Calculated properties

Formula & Case & Method & Remark & Stable charge with the Fermi level at the VBM of Si [e] & Stable charge with the Fermi level at the CBM of Si [e] \\
\hline
V_Si + 3 H near the HfSiO$_{4}$/Si(001) interface & 3.1 Å into the Si from interface 1, the upper (001) face of Si against HfSiO4 & HSE06 & one site in one model; shallow levels aren't counted & 1 & -1 \\
a Si vacancy with added 3 H near the interface of SiO2 on Si(001) (model 2) & 2.7 Å into the Si from interface 1 & r2SCAN & one site in one model; shallow levels aren't counted; includes a wider rearrangement of the stack & 1 & 0.00 \\
V_O–F complex near the Si(001)/Si$_{4}$O$_{5}$N$_{2}$ interface & 0.6 Å into the amorphous Si4O5N2 from interface 1 & HISS & one site in one model; shallow levels aren't counted & 1 & -1 \\
near-interface Si vacancy, Hf$_{0.5}$Zr$_{0.5}$O$_{2}$/SiO$_{2}$ on (001) Si & 7.2 Å into the Si from interface 1, the upper (001) face of Si against SiO2, at a site bonded to 4 Si & TASK & one site in one model; shallow levels aren't counted; a nearby site is lower; a lower state of another sort isn't counted; the defect moves or rebonds away from this site & 1 & -2 \\
near-interface V_O in a ZrO$_{2}$/SiO$_{2}$/Si(001) heterostructure & 0.1 Å into the amorphous SiO2 from interface 3, the second interface of SiO2 with ZrO2, at a site bonded to 3 Zr & TASK & one site in one model; shallow levels aren't counted & 1 & 0.00 \\
near-interface Si vacancy in Si$_{3}$N$_{4}$/Si(001) & 9.3 Å into the Si from interface 1, at a site bonded to 4 Si & HISS & one site in one model; shallow levels aren't counted; a nearby site is lower; a lower state of another sort isn't counted; the defect moves or rebonds away from this site; the carrier is trapped on other atoms nearby & 1 & -2 \\
interstitial H near the interface of Si2N2O on Si(001) & 1.3 Å into the Si from interface 2, bonded to 2 Si at charge +1, bonded to 1 Si at charge -1 & HSE06 & one site in one model; shallow levels aren't counted & 1 & -1 \\
near-interface Si vacancy in HfO$_{2}$/Si(001) & 1.6 Å into the Si from interface 2, the lower (001) face of Si against HfO2, at a site bonded to 4 Si & HSE06 & one site in one model; shallow levels aren't counted; the defect moves or rebonds away from this site; includes a wider rearrangement of the stack; a charge may be bound only by the small cell & 2 & -2 \\